DFT results

* orthorhombic ZnAs: r²SCANh calculated E_g (direct) 1.50 eV, ρ 6.01 g/cc
* cesium zinc arsenide CsZnAs [C2/m]: HSE06 calculated E_g (direct) 1.77 eV
* cesium actinium telluride Cs5AcTe8 [I-4]: HSE06 calculated E_g (direct) 1.63 eV
* Ba2GePoO6 [Fm-3m]: HSE06 calculated E_g (direct) 3.82 eV, ρ 7.66 g/cc, energy relative to the most stable decomposition products 102 meV/atom
* tetragonal double perovskite Sr2GaSbO6: r2SCAN calculated E_g (direct) 2.25 eV
* CaTaO3(OH) [Pc]: HSE06 calculated E_g (direct) 4.66 eV, calculated band gap in the presence of spin-orbit coupling 4.63 eV
* magnesium mercury fluoride Mg2HgF6 [P-31m]: HSE06 calculated E_g (direct) 5.76 eV
* titanium tin oxide TiSnO4 [Cmm2]: HSE06 calculated E_g (direct) 3.61 eV
* sodium palladium sulfide Na2PdS2 [Immm]: HSE06 calculated E_g (direct) 2.36 eV
* Tl2TiCl6 [Fm-3m]: HSE06 calculated E_g (direct) 3.23 eV
* GaTeBr [Pnnm]: HSE06 calculated E_g (direct) 2.93 eV
* Li2Hg2GeSe5 [C2]: r2SCAN calculated E_g (direct) 1.29 eV
* thallium copper mercury iodide TlCuHgI4 [I-4]: HSE06 calculated E_g (direct) 2.33 eV, ρ 5.61 g/cc, energy relative to the most stable decomposition products 22 meV/atom
* SiICl [P2_1/m]: HSE06 calculated E_g (direct) 2.12 eV
* lithium barium tungsten oxide Li2BaW2O8 [P-3]: HSE06 calculated E_g (direct) 6.76 eV
* K2Mg(CO3)2 [R-3m]: HSE06 calculated E_g (direct) 6.18 eV
* palladium gold chloride PdAu2Cl4 [I4/m]: HSE06 calculated E_g (direct) 1.54 eV
* Ge4HBr3·2H2O [P1]: HSE06 calculated E_g (direct) 1.32 eV
* Na2PtO3 [C2/m]: HSE06 calculated E_g (direct) 3.39 eV
* PbGa2Sb2O7 [R32]: HSE06 calculated E_g (direct) 4.44 eV, calculated band gap in the presence of spin-orbit coupling 3.59 eV
* Na7As3H2 [I4/mmm]: PBEsol calculated E_g (direct) 0.31 eV
* TaOCl2 [C2/m]: HSE06 calculated E_g (direct) 1.97 eV, ρ 4.82 g/cc
* sodium terbium chloride Na3TbCl6 [R3]: HSE06 (remark: 4f levels left out) calculated E_g (direct) 6.87 eV
* CsIClF [P2_1/m]: HSE06 calculated E_g (direct) 3.91 eV
* rorisite (CaClF) [P4/nmm]: HSE06 calculated E_g (direct) 7.26 eV
* ScOCl [P-6m2]: HSE06 calculated E_g (direct) 4.49 eV
* Ge2ON2 [Pbcn]: HSE06 calculated E_g (direct) 4.41 eV
* ytterbium hydride YbH2 [P-62m]: r2SCAN calculated E_g (direct) 0.29 eV
* InGe2SCl [P3m1]: HSE06 calculated E_g (direct) 1.19 eV
* neodymium titanium sulfide Nd2TiS5 [Pbam]: HSE06 (remark: 4f levels left out) calculated E_g (direct) 0.35 eV
* TlTaOI4 [C2]: HSE06 calculated E_g (direct) 1.63 eV
* CsGeBrCl2 [Pna2_1]: HSE06 calculated E_g (direct) 4.05 eV